DFT results

| Formula | Space group | Case | Theory | Remark | Result | observed |
|---|---|---|---|---|---|---|
| D022 titanium trialuminide | I4/mmm, no. 139 | - | r2SCAN | doubtful | ρc (phonon-limited, 300 K) 10.09 μΩ·cm | TiAl3 (I4/mmm): resistivity = 20 μΩ cm (film, approximate value) |
| AgZr | P4/nmm, no. 129 | with the lattice vectors of TiAg | PBEsol | doubtful | ρc (phonon-limited, 300 K) 17.33 μΩ·cm; EPC constant λ 0.327 | - |